DFT results

Formula, Space group, Case, Theory, Result, experiment
Cd15InSe16 (cadmium indium selenide), "Im-3m, No. 229", -, B3LYP, crystallographic density Dx 6.52 g/cm3; E_hull (compound itself excluded from the hull) 227 meV per atom, -
SrMg(CO3)2, R-3, -, r2SCAN+rVV10, crystallographic density Dx 3.41 g/cm3; E_hull (compound itself excluded from the hull) 14 meV per atom; cohesive energy per atom 6.00 eV atom⁻¹, -
Pt3Bi4Te2, C2/m, -, r2SCAN+D4, crystallographic density Dx 11.65 g/cm3; E_hull (compound itself excluded from the hull) 23 meV per atom; DOS at the Fermi level 0.40 per eV per atom, -
Y4CN, "R-3m, No. 166", -, r²SCAN, crystallographic density Dx 4.78 g/cm3; E_hull (compound itself excluded from the hull) 50 meV per atom; cohesive energy per atom 5.63 eV atom⁻¹; DOS at the Fermi level 0.54 per eV per atom, -
full-Heusler MnRh2Ge, -, -, r²SCAN, crystallographic density Dx 10.07 g/cm3; E_hull (compound itself excluded from the hull) -15 meV per atom; cohesive energy per atom 5.08 eV atom⁻¹; DOS at the Fermi level 0.28 per eV per atom, -
ZnBeSe2, I-42d, -, r²SCAN, crystallographic density Dx 4.88 g/cm3; E_hull (compound itself excluded from the hull) 10 meV per atom; cohesive energy per atom 3.47 eV atom⁻¹, -
ZrBi8Y7Ca8Se32, "C2/m, No. 12", -, HSEsol, crystallographic density Dx 5.61 g/cm3, -
Gd2MoO6 (gadolinium molybdenum oxide), "C2/c, No. 15", -, r2SCAN+U+rVV10, crystallographic density Dx 7.17 g/cm3; E_hull (compound itself excluded from the hull) -58 meV per atom, -
Sr7Bi16CuO48 (strontium bismuth copper oxide), "C2/m, No. 12", -, HSE06, crystallographic density Dx 7.10 g/cm3; E_hull (compound itself excluded from the hull) 70 meV per atom, -
DyBr2Cl, "C2/m, No. 12", -, optB86b-vdW, crystallographic density Dx 4.50 g/cm3; E_hull (compound itself excluded from the hull) 27 meV per atom, -
Zr10Ga3Sb3 (zirconium gallium antimonide), "P-62m, No. 189", -, r²SCAN, crystallographic density Dx 7.21 g/cm3; E_hull (compound itself excluded from the hull) 23 meV per atom; cohesive energy per atom 5.29 eV atom⁻¹; DOS at the Fermi level 0.47 per eV per atom, -
HoIrGe (holmium iridium germanide), "Pnma, No. 62", -, r²SCAN, crystallographic density Dx 12.96 g/cm3; E_hull (compound itself excluded from the hull) -38 meV per atom; DOS at the Fermi level 0.31 per eV per atom, -
Nb3Be3B (niobium beryllium boride), "Fd-3m, No. 227", -, r²SCAN, crystallographic density Dx 5.86 g/cm3; E_hull (compound itself excluded from the hull) 264 meV per atom; cohesive energy per atom 5.43 eV atom⁻¹; DOS at the Fermi level 0.57 per eV per atom, -
La-Pt-Sn compound La3PtSn, "Pnma, No. 62", -, r2SCAN+rVV10, crystallographic density Dx 7.89 g/cm3; E_hull (compound itself excluded from the hull) 19 meV per atom; cohesive energy per atom 5.41 eV atom⁻¹; DOS at the Fermi level 0.80 per eV per atom, -
Mn6AlGe (manganese aluminum germanide), "P4/mmm, No. 123", -, r2SCAN+rVV10, crystallographic density Dx 6.89 g/cm3; E_hull (compound itself excluded from the hull) -18 meV per atom; cohesive energy per atom 3.77 eV atom⁻¹; DOS at the Fermi level 0.47 per eV per atom, -
Gd2ZrO5, Pnma, -, r²SCAN, crystallographic density Dx 6.82 g/cm3; E_hull (compound itself excluded from the hull) 54 meV per atom; cohesive energy per atom 7.20 eV atom⁻¹, -
Ag2SiS3, "P2_1/c, No. 14", -, r²SCAN, crystallographic density Dx 4.38 g/cm3; E_hull (compound itself excluded from the hull) 3 meV per atom; cohesive energy per atom 3.68 eV atom⁻¹, "density 4.3988 g/cm³ (monoclinic, calculated from X-ray cell)"
inverse Heusler CoFe2Si, -, -, r²SCAN, crystallographic density Dx 7.65 g/cm3; E_hull (compound itself excluded from the hull) 13 meV per atom; cohesive energy per atom 5.00 eV atom⁻¹; DOS at the Fermi level 0.56 per eV per atom, -
HgPb2O2I2, "C2/m, No. 12", -, r2SCAN+rVV10, crystallographic density Dx 8.34 g/cm3; E_hull (compound itself excluded from the hull) -35 meV per atom; cohesive energy per atom 3.13 eV atom⁻¹, -
MgAl2Te4 (magnesium aluminum telluride), "R-3m, No. 166", -, rev-vdW-DF2, crystallographic density Dx 4.47 g/cm3; E_hull (compound itself excluded from the hull) 33 meV per atom, -
Hg4BeSe5, I-4, -, r2SCAN+rVV10, crystallographic density Dx 7.72 g/cm3; E_hull (compound itself excluded from the hull) 35 meV per atom; cohesive energy per atom 2.39 eV atom⁻¹, -
BiSb3Se6, "P2_1/m, No. 11", -, r²SCAN, crystallographic density Dx 5.87 g/cm3; E_hull (compound itself excluded from the hull) 22 meV per atom; cohesive energy per atom 2.81 eV atom⁻¹, -
TiNb2C2, C2/c, -, PBEsol, crystallographic density Dx 6.80 g/cm3; E_hull (compound itself excluded from the hull) 37 meV per atom; DOS at the Fermi level 0.68 per eV per atom, -
orthorhombic germanium(II) sulfide, -, -, optB86b-vdW, crystallographic density Dx 4.20 g/cm3; E_hull (compound itself excluded from the hull) -77 meV per atom, density 4.24 g/cm³ (orthorhombic)
Cd3BeS4 (cadmium beryllium sulfide), "I-42m, No. 121", -, r²SCAN, crystallographic density Dx 4.47 g/cm3; E_hull (compound itself excluded from the hull) 32 meV per atom; cohesive energy per atom 3.23 eV atom⁻¹, -
ordered Ag2Te0.5Se2.5, "I4/m, No. 87", -, r²SCAN, crystallographic density Dx 7.24 g/cm3; E_hull (compound itself excluded from the hull) 16 meV per atom; cohesive energy per atom 2.72 eV atom⁻¹; DOS at the Fermi level 0.45 per eV per atom, -
Cs2PtC2, P-3m1, -, r²SCAN, crystallographic density Dx 5.51 g/cm3; E_hull (compound itself excluded from the hull) -52 meV per atom; cohesive energy per atom 4.63 eV atom⁻¹, -
Sr-Pt-Sn compound Sr2Pt2Sn, "Fdd2, No. 43", -, r²SCAN, crystallographic density Dx 8.93 g/cm3; E_hull (compound itself excluded from the hull) 19 meV per atom; cohesive energy per atom 4.56 eV atom⁻¹; DOS at the Fermi level 0.31 per eV per atom, -
Sr8Cu7BeF32, Immm, -, r2SCAN+U, crystallographic density Dx 4.37 g/cm3; E_hull (compound itself excluded from the hull) 36 meV per atom, -
Pb4TeBr6, "Imm2, No. 44", no spin, r2SCAN+rVV10, crystallographic density Dx 7.07 g/cm3; cohesive energy per atom 3.09 eV atom⁻¹, -
SnIrSe (tin iridium selenide), "Pbca, No. 61", -, r²SCAN, crystallographic density Dx 10.67 g/cm3; cohesive energy per atom 4.67 eV atom⁻¹, -
Mg3Pt5, Cmmm, -, r²SCAN, crystallographic density Dx 14.19 g/cm3; E_hull (compound itself excluded from the hull) 1 meV per atom; cohesive energy per atom 4.96 eV atom⁻¹; DOS at the Fermi level 0.49 per eV per atom, -